DFT results

compound & case & functional & remark & result \\
\hline
unsupported (100) nanosheet comprising 4 cationic layers of orthorhombic Pca21-ZrO$_{2}$ & polar axis ∥ c, double-sided H$_{2}$O adsorption at 2 per 26 Å² per face & LDA on r²SCAN+rVV10 geometries & not checked against measurements; sensitive to the arrangement of H & magnitude of the difference between its faces' vacuum levels 0.00 eV \\
a free-standing (110) film of 6 cation layers cut from tetragonal (P42/nmc) Hf0.5Zr0.5O2 & indexed on a 3.6 × 3.6 × 5.2 Å cell, Hf and Zr in alternate planes, with 4 H2O taken up on each face per 26 Å² cell & LDA on r²SCAN+rVV10 geometries & not checked against measurements; some molecules are loosely bound and turn easily; sensitive to the arrangement of H & magnitude of the difference between its faces' vacuum levels 0.01 eV \\
self-supporting (110)-cut sheet of orthorhombic HfO$_{2}$ (polar space group Pmn2_1, No. 31) made up of 5 layers of cations & indexing cell 3.4 Å × 5.1 Å × 3.8 Å, HF uptake of 1 per 47 Å² per side & r²SCAN+rVV10 & not checked against measurements; sensitive to the arrangement of H & magnitude of the difference between its faces' vacuum levels 0.00 eV; change in ionisation energy from the bare film (from the bulk band edge, mean of both faces) 0.50 eV \\